Simulation summary

DFT (r2SCAN) gives LaAl₂ (lanthanum dialuminide) (space group P6/mmm) a real permittivity ε′ at 633 nm of 4.3 and an imaginary part of the dielectric constant at a wavelength of 633 nm of 16.